First-principles data

With PBEsol, we obtain for GeMgO6Ti2 (space group R3, #146) (remark: doubtful: it includes the strain energy of another functional's geometry) a formation energy referenced to the R$\bar{3}$ phases of GeTiO$_3$ and MgTiO$_3$ of 34.75 meV per atom.